DFT results

a freestanding (001)-oriented brookite (Pbca) TiO2 film 5 cation layers thick (indexed on a 9.2 × 5.4 × 5.1 Å cell, bare) was studied in r²SCAN+rVV10 (remark: not checked against measurements), where its average bond length in cation layer 1 from the surface (averaged over both surfaces) equals 1.836 Å, its average bond length in cation layer 2 from the surface (averaged over both surfaces) equals 1.915 Å and its average bond length in cation layer 3 from the surface (averaged over both surfaces) equals 1.941 Å.

a freestanding (100)-oriented HfO2 thin film 6 cation layers thick, cut from the ferroelectric orthorhombic Pca2_1 phase (polar axis c, at -3% biaxial strain, bare) was studied in r²SCAN+rVV10 (remark: not checked against measurements), where its average bond length in cation layer 1 from the surface (averaged over both surfaces) equals 2.027 Å, its average bond length in cation layer 2 from the surface (averaged over both surfaces) equals 2.093 Å and its average bond length in cation layer 3 from the surface (averaged over both surfaces) equals 2.106 Å.

a free-standing ZrO2 slab (parent phase: non-polar orthorhombic Pbcn, orientation: (101), cation layers: 8) (indexed on a 5.0 × 5.6 × 5.2 Å cell, with 3 H2O taken up on each face per 41 Å² cell) was studied in r²SCAN+rVV10 (remark: not checked against measurements; the Pbcn crystal isn't quite a minimum), where its average bond length in cation layer 1 from the surface (averaged over both surfaces) equals 2.117 Å, its average bond length in cation layer 2 from the surface (averaged over both surfaces) equals 2.122 Å, its average bond length in cation layer 3 from the surface (averaged over both surfaces) equals 2.105 Å and its average bond length in cation layer 4 from the surface (averaged over both surfaces) equals 2.107 Å.

an unsupported (110) nanosheet comprising 8 cationic layers of m-Hf0.5Zr0.5O2 (P21/c) (Hf and Zr in alternate planes, with 2 × (O replaced by 2 F) on each face per 38 Å² cell) was studied in r²SCAN+rVV10 (remark: not checked against measurements), where its average bond length in cation layer 1 from the surface with the higher vacuum level equals 2.054 Å, its average bond length in cation layer 2 from the surface with the higher vacuum level equals 2.124 Å, its average bond length in cation layer 3 from the surface with the higher vacuum level equals 2.137 Å, its average bond length in cation layer 4 from the surface with the higher vacuum level equals 2.135 Å, its average bond length in cation layer 5 from the surface with the higher vacuum level equals 2.136 Å and its average bond length in cation layer 6 from the surface with the higher vacuum level equals 2.137 Å.